Computed values

Within HISS, H_i point defect near the interface of a-La2O3 on a-SiO2 (3.5 Å from interface 2 in a-SiO2, bonded to 1 O for q = +1 and to 1 Si for q = -1) (remark: one site in one model; shallow levels aren't counted; includes a wider rearrangement of the stack; its depth differs with its charge) is found to have a thermodynamically stable charge state with EF at the valence band maximum of amorphous La2O3 of 1 e and a q(EF = E_CBM), a-La2O3 of -1 e.

O-vacancy defect near the interface of an amorphous La2O3 film on amorphous HfO2 (4.5 Å from interface 2 in a-La2O3, coordinated by 4 La) was studied in HSE06 (remark: one site in one model; shallow levels aren't counted; a lower structure may be missing), where its thermodynamically stable charge state with EF at the valence band maximum of amorphous La2O3 equals 2 e and its q(EF = E_CBM), a-La2O3 equals 0.00 e.